r²SCAN+rVV10 gives the reaction Si-H* + In(acac)3 → Si-In(acac)2* + Hacac (ligand exchange on a hydrogen-ended surface) on H-saturated Si(100)-2×1 (two H per dimer, one on each Si) (A_cell = 1.18 nm²) an equilibrium length of the product's newly created In-Si bond of 2.55 Å. ωB97M-V/SMD//B3LYP-D4 gives the breaking of the Sn-O bond in a cluster model of SnO₂, SnF₃-OSn(OH)₃, on reaction with F⁻ in the aqueous phase (microsolvated by 3 additional H2O, etchant at 1 M, associative route (new group binds the metal first), not the lowest identified) (remark: this method missed its lab check; the metal has fewer neighbors than in many solids, so may react far more easily than its film; the metal may hold too few waters; ωB97M-V's barriers on metals are below measured ones; forms with a further bridge, which can be much lower, were left out) a ΔG‡ at 25 °C (maximum rise in G from the reactants or any prior minimum) of 89.7 kJ mol⁻¹. HSE06 ΔSCF on r²SCAN+rVV10 geometries predicts that an O atom (bonded to C and Zr; accepting an H bond from O; one of 4 alike) of intact adsorbed Zr(OEt)4 on (101) face of alpha-cristobalite SiO₂ carrying 4.9 hydroxyls per square nanometre as single silanols (surface coverage 0.61 nm⁻²) (remark: not checked against measurements) has a core-level O 1s binding-energy shift (relative to O bonded to C and Zr in gaseous Zr(OEt)4) of 0.01 eV. r²SCAN on r²SCAN+rVV10 geometries predicts that the adsorbed product of the step OH* + H2O2 → OOH* + H2O on ZnO(0001) (wurtzite, hydroxylated, 5.6 bridging OH/nm²) (surface coverage 0.92 nm⁻²) (remark: the slab has an unscreened polarization field; the product may have lower forms) has a vacuum-level shift upon adsorption (vs. the adsorbate-free surface) of 0.90 eV. r2SCAN meta-GGA gives Mg migration by the interstitial mechanism in W2C (space group P-31m) a QTAIM charge of Mg in the ground-state configuration of 1.56 e, a magnetic moment of the magnesium atom in the minimum-energy configuration of 0 μB, a relaxation volume in the lowest-energy state of 12.7 Å^3, a d_min(Mg-C) in the lowest-energy configuration of 2.25 Å and a d_min(Mg-W) in the lowest-energy configuration of 2.39 Å. r2SCAN meta-GGA gives an In atom (bonded to 5 O at 2.05 to 2.29 Å) in amorphous In-Ga-Zn oxide (In:Ga:Zn = 5:1:3) (defect-free, quenched sample 6) (remark: such values missed their lab check, which had only other elements; a learned potential made the glass) a ¹¹⁵In nuclear quadrupole coupling constant (C_Q) of 356 MHz and a quadrupolar asymmetry of 0.78. DD-PBE0 on HSE06 geometries predicts that a defect pair of hydrogen in an interstitial position and a lanthanum atom occupying a hafnium lattice site in ferroelectric orthorhombic HfO₂ (charge +1, spin 1/2, about C1 symmetry, nucleus: O with 3 Hf at 2.03 to 2.15 Å, 4.54 Å from the atom with the most spin) (remark: a lower, rearranged state exists; the electron may be partly the host's own) has an isotropic ¹⁷O hyperfine constant A_iso of -3.03 MHz, a ¹⁷O anisotropic hfi parameter (A∥ − a)/2 of -3.91 MHz, a ¹⁷O NQCC of 1.48 MHz and a Voronoi atomic spin population ρ of 0.022 electrons. r²SCAN + T-matrix and Boltzmann transport predicts that magnesium in an interstitial position in rhombohedral ZnInGaO₄ (space group R3m, rhombohedral) (single-mode RTA at T = 300 K, ordered approximant, net defect charge +2 e, 1×10²⁶ defects/m³, e-ph scattering omitted) (remark: this method missed its lab check on dopants that give free carriers; the defect's scattering is probably a little low; the real, disordered material conducts heat much less well) has a MFP below which phonons contribute 50% of the lattice thermal conductivity of 260 nm.